Task: estimate the HSE06 on r2SCAN geometries result for an O atom (bonded to 3 In and 1 Ga at 1.87 to 2.39 Å) in amorphous indium-gallium oxide (1:1 In:Ga) (defect-free, quenched sample 7) (remark: such values missed their lab check; a learned potential made the glass).
Answer: NQCC C_Q for ¹⁷O -3.40 MHz

Task: estimate the LAK on r2SCAN geometries result for an O atom (bonded to 3 Ga; 3.09 Å from the defect) at an O vacancy holding one H (charge -1; as H on metal; the missing O was bonded to 3 Ga; nearest metals Ga at 1.5 Å, Ga at 2.0 Å, Zn at 2.7 Å, Ga at 2.8 Å and Zn at 3.4 Å) in amorphous gallium-zinc oxide (2:1 Ga:Zn) (remark: such values missed their lab check; a learned potential made the glass; metals trap two of the electrons).
Answer: NQCC C_Q for ¹⁷O 4.92 MHz

Task: estimate the r²SCAN result for an O atom (neighbours Zn at 1.89 Å (which has 4 O), Zn at 1.93 Å (4 O), Zn at 1.98 Å (4 O), Zn at 2.07 Å (4 O); 3.54 Å from the defect) at an O vacancy holding two H (charge 0; as two H on metals; the missing O was bonded to 1 Ga and 3 Zn; nearest metals Ga at 1.8 Å, Zn at 2.1 Å, Zn at 2.2 Å, Zn at 3.1 Å and Zn at 3.2 Å) in amorphous gallium-zinc oxide (1:2 Ga:Zn) (remark: such values missed their lab check; a learned potential made the glass; includes a lasting rearrangement of the glass).
Answer: NQCC C_Q for ¹⁷O 1.89 MHz and quadrupolar asymmetry parameter ηQ 0.73

Q: What does HSE06 on r2SCAN geometries give for an O atom (bonded to 1 Ga and 3 Zn at 1.89 to 2.13 Å) in amorphous In-Ga-Zn-O (In:Ga:Zn = 1:3:2) (defect-free, quenched sample 6) (remark: such values missed their lab check; a learned potential made the glass; the sign means little, as η is near 1)?
A: The NQCC C_Q for ¹⁷O is -2.85 MHz.

Task: estimate the LAK on r2SCAN geometries result for an O atom (bonded to 1 In, 1 Ga and 1 Zn; 3.19 Å from the defect) at an O vacancy holding two H (charge +2; as one H on metal and a hydroxyl; the missing O was bonded to 1 In, 1 Ga and 1 Zn; nearest metals Ga at 1.7 Å, In at 2.3 Å, Zn at 2.4 Å, In at 3.3 Å and Zn at 3.4 Å) in amorphous In-Ga-Zn-O (In:Ga:Zn = 2:1:2) (remark: such values missed their lab check; a learned potential made the glass).
Answer: NQCC C_Q for ¹⁷O 4.95 MHz

Task: estimate the HSE06 on r2SCAN geometries result for an O atom (bonded to 1 In and 2 Zn; 2.85 Å from the defect) at interstitial H (charge -1; as H on metal; nearest metals Zn at 1.6 Å, In at 1.8 Å, Zn at 2.3 Å, Zn at 3.3 Å and In at 3.4 Å) in amorphous In-Zn oxide (In:Zn = 1:2) (remark: such values missed their lab check; a learned potential made the glass; usually not the lowest form at this charge).
Answer: NQCC C_Q for ¹⁷O 3.88 MHz

Q: What does HSE06 on r2SCAN geometries give for an O atom (bonded to 3 Ga; 3.92 Å from the defect) at an O vacancy holding two H (charge +2; as one H on metal and a hydroxyl; the missing O was bonded to 3 Ga; nearest metals Ga at 1.8 Å, Ga at 1.9 Å, Ga at 2.3 Å, Ga at 3.0 Å and Ga at 3.7 Å) in a-Ga₂O₃ (remark: such values missed their lab check; a learned potential made the glass)?
A: The NQCC C_Q for ¹⁷O is 7.28 MHz.

Q: What does HSE06 on r2SCAN geometries give for an O atom (bonded to 3 In and 1 Zn at 2.06 to 2.30 Å) in amorphous indium-zinc oxide (5:1 In:Zn) (defect-free, quenched sample 7) (remark: such values missed their lab check; a learned potential made the glass)?
A: The NQCC C_Q for ¹⁷O is -1.73 MHz.

Task: estimate the r²SCAN result for an O atom (bonded to 3 Ga at 1.85 to 1.96 Å) in amorphous In-Ga-Zn-O (In:Ga:Zn = 2:3:1) (defect-free, quenched sample 3) (remark: such values missed their lab check; a learned potential made the glass).
Answer: NQCC C_Q for ¹⁷O 6.50 MHz and quadrupolar asymmetry parameter ηQ 0.42

Q: What does HSE06 on r2SCAN geometries give for an O atom (bonded to 1 Ga and 3 Zn; 3.48 Å from the defect) at an O vacancy (charge 0; the missing O was bonded to 2 Ga and 1 Zn; nearest metals Ga at 1.2 Å, Ga at 1.6 Å, Zn at 2.1 Å, Zn at 2.8 Å and Ga at 3.2 Å) in amorphous gallium-zinc oxide (1:1 Ga:Zn) (remark: such values missed their lab check; a learned potential made the glass)?
A: The NQCC C_Q for ¹⁷O is 3.53 MHz.

Q: What does HSE06 on r2SCAN geometries give for an O atom (bonded to 3 In at 2.12 to 2.18 Å) in amorphous indium-gallium oxide (2:1 In:Ga) (defect-free, quenched sample 8) (remark: such values missed their lab check; a learned potential made the glass; the sign means little, as η is near 1)?
A: The NQCC C_Q for ¹⁷O is -5.12 MHz.

Task: estimate the r²SCAN result for an O atom (bonded to 1 Ga and 2 Zn; 2.98 Å from the defect) at an O vacancy (charge 0; the missing O was bonded to 2 Ga and 2 Zn; nearest metals Ga at 1.5 Å, Ga at 1.6 Å, Zn at 2.5 Å, Zn at 2.8 Å and Zn at 3.3 Å) in amorphous In-Ga-Zn oxide (In:Ga:Zn = 1:1:4) (remark: such values missed their lab check; a learned potential made the glass; includes a lasting rearrangement of the glass; the sign means little, as η is near 1).
Answer: NQCC C_Q for ¹⁷O 4.08 MHz and quadrupolar asymmetry parameter ηQ 0.96

Q: What does LAK on r2SCAN geometries give for an O atom (bonded to 3 Ga and 1 Zn; 2.68 Å from the defect) at an O vacancy (charge +2; the missing O was bonded to 1 In, 1 Ga and 1 Zn; nearest metals Zn at 2.2 Å, In at 2.4 Å, Ga at 2.7 Å, Ga at 3.2 Å and Ga at 3.8 Å) in amorphous In-Ga-Zn-O (In:Ga:Zn = 1:4:1) (remark: such values missed their lab check; a learned potential made the glass)?
A: The NQCC C_Q for ¹⁷O is 2.67 MHz.

Task: estimate the HSE06 on r2SCAN geometries result for an O atom (bonded to 1 In, 1 Ga and 2 Zn at 1.85 to 2.26 Å) in amorphous In-Ga-Zn oxide (In:Ga:Zn = 2:1:3) (defect-free, quenched sample 6) (remark: such values missed their lab check; a learned potential made the glass; the sign means little, as η is near 1).
Answer: NQCC C_Q for ¹⁷O -2.13 MHz

Q: What does LAK on r2SCAN geometries give for an O atom (bonded to 4 Ga; 2.84 Å from the defect) at an O vacancy (charge +2; the missing O was bonded to 3 Ga; nearest metals Ga at 1.7 Å, Ga at 2.4 Å, Ga at 2.7 Å, Ga at 2.9 Å and Ga at 3.2 Å) in amorphous gallium-zinc oxide (5:1 Ga:Zn) (remark: such values missed their lab check; a learned potential made the glass)?
A: The NQCC C_Q for ¹⁷O is 2.38 MHz.

Q: What does HSE06 on r2SCAN geometries give for an O atom (bonded to 1 In, 2 Ga and 1 Zn; 3.61 Å from the defect) at two interstitial H from a split H2 (charge 0; as one H on metal and a hydroxyl; the metals nearest to either H are Zn at 1.6 Å, Ga at 2.4 Å, Zn at 2.5 Å, Ga at 2.6 Å and Zn at 2.7 Å) in low-density amorphous InGaZnO₄ (5.53 g/cm³) (remark: such values missed their lab check; a learned potential made the glass)?
A: The NQCC C_Q for ¹⁷O is -3.44 MHz.